DFT results

B1 zirconium(III) nitride
functional: DFT (PBE)
near-Fermi-level density of states (DOS, window half-width ≈ 0.4 eV): 0.323 states/eV per atom